Calculated properties

At the r2SCAN+rVV10 level, AgInGeSe4 (I-4) shows a shear modulus G of 13.2 GPa, a Young modulus of 34.8 GPa, a lateral contraction ratio ν of 0.32, a ρ of 5.31 g cm⁻³, a bulk modulus under hydrostatic loading of 32.1 GPa and an A^U of 1.6. According to r2SCAN, Lu6Cu23 (Fm-3m) has a shear modulus G of 42.7 GPa, a Young modulus of 114 GPa, a lateral contraction ratio ν of 0.34, a ρ of 9.91 g cm⁻³, a bulk modulus under hydrostatic loading of 118 GPa and an A^U of 0.67.